Calculated properties

Task: estimate the HSE06 on r2SCAN geometries result for a Ga atom (bonded to 5 O; 3.81 Å from the defect) at an O vacancy holding one H (charge +1; as H on metal; the missing O was bonded to 2 In and 2 Zn; nearest metals In at 2.0 Å, Zn at 2.2 Å, In at 2.2 Å, Zn at 2.3 Å and Ga at 3.4 Å) in low-density non-crystalline InGaZnO4 (mass density 5.24 g/cm³) (remark: such values missed their lab check; a learned potential made the glass).
Answer: quadrupole coupling C_Q of ⁷¹Ga -16.3 MHz